monoclinic Sr2Cr(CO3)F5 [P21/c, no. 14]; r²SCAN+U; average Bader volume of Sr: 16.6 Å3; average Bader volume of Cr: 7.4 Å3; average Bader volume of C: 3.2 Å3; average Bader volume of O: 15.1 Å3; average Bader volume of F: 14.1 Å3
NiSb2 [Pnnm]; DFT (r2SCAN); average Bader volume of Ni: 14.1 Å3; average Bader volume of Sb: 24.7 Å3
orthorhombic Y3Rh7P2 [Cmmm, no. 65]; DFT (r2SCAN); average Bader volume of Y: 13.9 Å3; average Bader volume of Rh: 18.9 Å3; average Bader volume of P: 13.7 Å3
monoclinic C12H12N2O2 [C2/c, no. 15]; r²SCAN+rVV10; average Bader volume of C: 9.9 Å3; average Bader volume of H: 5.8 Å3; average Bader volume of O: 14.9 Å3; average Bader volume of N: 9.0 Å3
orthorhombic Y7Rh2S2 [Imm2, no. 44]; DFT (r2SCAN); average Bader volume of Y: 19.2 Å3; average Bader volume of Rh: 36.7 Å3; average Bader volume of S: 28.7 Å3
Rb2CuCoCl6 [C2/m]; r²SCAN+U; average Bader volume of Rb: 26.7 Å3; average Bader volume of Cu: 11.1 Å3; average Bader volume of Co: 10.7 Å3; average Bader volume of Cl: 28.0 Å3
Rb2NaBiF6 [Fm-3m]; DFT (r2SCAN); average Bader volume of Rb: 26.8 Å3; average Bader volume of Na: 7.6 Å3; average Bader volume of Bi: 16.7 Å3; average Bader volume of F: 17.2 Å3
monoclinic Tl3Cr2SbSe6 [C2/m, no. 12]; r²SCAN+rVV10; average Bader volume of Tl: 28.8 Å3; average Bader volume of Cr: 11.2 Å3; average Bader volume of Sb: 20.8 Å3; average Bader volume of Se: 27.7 Å3